Calculated properties

Within DFT-HSE06, ordered Zr0.25Ti0.75O2 (space group No. 21) is found to have a computed direct gap Eg,dir of 3.731 eV.

Within DFT-PBE, Mn6CuAlC2 (space group P4/mmm) is found to have a density of states within about 0.2 eV of the Fermi energy of 0.714 states/eV per atom, a spin polarisation near the Fermi level of -19.75 % and a maximum atom-resolved spin moment of 2.662 μB.